PBE bands corrected to HSE06 with PBE electron-phonon scattering, in an energy-diffusion equation predicts that a 20-µm-thick zinc-blende AlGaN2 drift layer with a doping concentration of 5.5×10¹⁵ cm⁻³ has a field giving 10⁴ impact ionizations per electron per centimeter of 3.75 MV/cm.